First-principles data

[PBE] CTiZr (R3m): basal-plane ρλ = 12.60 10⁻¹⁶ Ω m², bulk resistivity × MFP, c direction = 22.04 10⁻¹⁶ Ω m²
[PBEsol] Cu4Ni (R-3m): electronic density of states near the Fermi level (within about 0.2 eV) = 0.473 states/eV per atom
[PBE] Cd2MgTe3 (I-4m2): lowest zone-centre optic mode frequency (negative when imaginary) = 37.69 cm^-1
[r2SCAN] PtS2Se2Sn, atomically thin sheet: CBM depth below vacuum = 4.82 eV